MgO in Fm-3m, Ag on Mg's site, charge +2, spin 1/2, about D4h symmetry, nucleus: Mg with 6 O at 2.04 to 2.11 Å, 4.28 Å from the atom with the most spin, mean of 2 alike / DD-PBE0 on HSE06 geometries / ²⁵Mg nuclear quadrupole coupling constant 0.57 MHz / atomic spin population (Voronoi partitioning) 0.008 electrons